{"formula": "Ag2Pd5Mg", "sg": "No. 139", "xc": "DFT-r2SCAN", "unscreened Drude plasma frequency ħω_p [eV]": 4.91, "lowest unscreened intraband plasma energy over electric-field directions [eV]": 4.31, "negative of the ratio of the real to the imaginary part of the permittivity at 633 nm": 0.52, "fraction of incident sunlight absorbed by an opaque specimen [%]": 33, "daylight transmittance of a 10 nm film [%]": 27, "width of the hyperbolic region [eV]": 0.00}
{"formula": "La2MgAl2", "sg": "Cmmm", "xc": "DFT-r2SCAN", "unscreened Drude plasma frequency ħω_p [eV]": 3.01, "lowest unscreened intraband plasma energy over electric-field directions [eV]": 2.67, "lowest plasmon frequency [eV]": 12.24, "negative of the ratio of the real to the imaginary part of the permittivity at 633 nm": 0.11, "fraction of incident sunlight absorbed by an opaque specimen [%]": 43, "daylight transmittance of a 10 nm film [%]": 23}
{"formula": "Pt3YLa2Ge4", "sg": "No. 115", "xc": "DFT-r2SCAN", "unscreened Drude plasma frequency ħω_p [eV]": 3.40, "lowest unscreened intraband plasma energy over electric-field directions [eV]": 1.55, "lowest plasmon frequency [eV]": 13.88, "fraction of incident sunlight absorbed by an opaque specimen [%]": 47, "daylight transmittance of a 10 nm film [%]": 30, "width of the hyperbolic region [eV]": 0.00}
{"formula": "V5Mo4Au", "sg": "P4/mmm", "xc": "DFT-r2SCAN", "unscreened Drude plasma frequency ħω_p [eV]": 4.53, "lowest unscreened intraband plasma energy over electric-field directions [eV]": 3.45, "lowest plasmon frequency [eV]": 11.45, "negative of the ratio of the real to the imaginary part of the permittivity at 633 nm": 0.10, "fraction of incident sunlight absorbed by an opaque specimen [%]": 34, "daylight transmittance of a 10 nm film [%]": 16}
{"formula": "AuPdRh2Mg4", "sg": "No. 166", "xc": "DFT-r2SCAN", "unscreened Drude plasma frequency ħω_p [eV]": 5.29, "lowest plasmon frequency [eV]": 14.86, "negative of the ratio of the real to the imaginary part of the permittivity at 633 nm": 0.52, "fraction of incident sunlight absorbed by an opaque specimen [%]": 35, "daylight transmittance of a 10 nm film [%]": 32, "width of the hyperbolic region [eV]": 0.00}
{"formula": "AlRu5Ta4", "sg": "No. 123", "xc": "DFT-r2SCAN", "unscreened Drude plasma frequency ħω_p [eV]": 4.13, "lowest unscreened intraband plasma energy over electric-field directions [eV]": 1.89, "lowest plasmon frequency [eV]": 16.53, "fraction of incident sunlight absorbed by an opaque specimen [%]": 44, "daylight transmittance of a 10 nm film [%]": 18, "width of the hyperbolic region [eV]": 0.15}
{"formula": "Ga4Ta5", "sg": "No. 193", "xc": "DFT-r2SCAN", "unscreened Drude plasma frequency ħω_p [eV]": 2.82, "lowest unscreened intraband plasma energy over electric-field directions [eV]": 2.63, "lowest plasmon frequency [eV]": 19.51, "fraction of incident sunlight absorbed by an opaque specimen [%]": 44, "daylight transmittance of a 10 nm film [%]": 23, "width of the hyperbolic region [eV]": 0.00}
{"formula": "Al5Sc3", "sg": "No. 63", "xc": "DFT-r2SCAN", "unscreened Drude plasma frequency ħω_p [eV]": 3.59, "lowest unscreened intraband plasma energy over electric-field directions [eV]": 3.23, "lowest plasmon frequency [eV]": 14.73, "negative of the ratio of the real to the imaginary part of the permittivity at 633 nm": 0.11, "fraction of incident sunlight absorbed by an opaque specimen [%]": 41, "daylight transmittance of a 10 nm film [%]": 26}